- rs-MgO (16-f.u. supercell, 1 Mg replaced with Ca), under stress-free conditions: LDA (remark: not checked against measurements) energy relative to 0.937 rock-salt MgO + 0.063 rock-salt CaO 54.6 meV per formula unit